Within rigid-ion Morse (force field), BaLi2O2 in No. 141 is found to have a bulk modulus B0 of 49 GPa. ordered Sn0.5Ge0.5O2 in No. 65 (1:1 superlattice) was studied in HSE, where its bulk modulus B0 equals 233 GPa. Within PET-OMat-S (machine-learned potential), ordered Ni2Al0.5Ga0.5SiGe2 in No. 1 (1:1 superlattice) is found to have a bulk modulus B0 of 128 GPa. Within GGA-PBEsol, CaSn2Se3 in No. 164 is found to have a bulk modulus B0 of 54 GPa.